Calculated properties

With GGA-PBEsol, we obtain for NbTaTl2S5O (Pmmm, orthorhombic) (at 3 GPa) a lattice constant a of 4.391 Å, a lattice constant b of 4.790 Å, a lattice constant c of 9.599 Å, a density of 7.064 g/cm³, a mean distance to the nearest neighbour of 2.458 Å and a shortest distance from O to its first shell of neighbours of 2.196 Å.

Calculations on SnBaSc2O6 (R3, rhombohedral) with r²SCAN (remark: doubtful) yield a hole mass (harmonic mean over directions) of 2.340 m_e.